| crystal | case | functional | energy of substitution [eV] |
|---|---|---|---|
| rock-salt sodium fluoride | zinc-for-sodium substitution (Zn_Na), substituted fraction x = 1/16 | MACE-MPA-0 (machine-learned potential) | 1.80 |